DFT results

p(2×1)-O/Mo(110) (0.5 ML, threefold hollow), C atom (bonded to O and Ru, and to 3 Mo of the surface; one of 2 alike) of intact adsorbed tricarbonyl(1,3-cyclohexadiene)ruthenium, coverage 0.89 × 10¹⁴ cm⁻² | PBEsol ΔSCF on r2SCAN+rVV10 geometries (remark: not checked against measurements; a bond of the surface opens) | core-level C 1s binding-energy shift (relative to C bonded to O and Ru in gaseous Ru(chd)(CO)3, after adding the adsorbate-free surface's work function): -2.94 eV